First-principles data

r2SCAN+U run on rhombohedral Ni3MnO4 in R-3m, No. 166 finished: net magnetic moment = 0.00 μB per atom
r2SCAN+rVV10 run on Pd3AuTl2Se in R-3m finished: net magnetic moment = 0.00 μB per atom